Calculated properties

[scalar-relativistic PBE0] two-atom system of uncharged Sr and Cs in free space, lowest electronic state found, head-on collision, by centre-of-mass energy (remark: not checked against measurements): internuclear separation at closest approach for E = 1000 eV = 0.705 angstrom, internuclear separation at closest approach for E = 3000 eV = 0.4978 angstrom
[scalar-relativistic CCSD(T)] two-atom system of uncharged O and Ga in free space, lowest electronic state found, head-on collision, by centre-of-mass energy (remark: not checked against measurements): internuclear separation at closest approach for E = 1 eV = 1.306 angstrom, internuclear separation at closest approach for E = 3 eV = 1.261 angstrom, internuclear separation at closest approach for E = 10 eV = 1.159 angstrom, internuclear separation at closest approach for E = 30 eV = 1.008 angstrom, internuclear separation at closest approach for E = 100 eV = 0.790 angstrom, internuclear separation at closest approach for E = 300 eV = 0.579 angstrom